DFT results

ReGaSi (P4/nmm) by r2SCAN => formation energy -0.33 eV/atom
Nb2O4BrF (Cm) by r2SCAN+D4 => net magnetic moment 0.00 μB/atom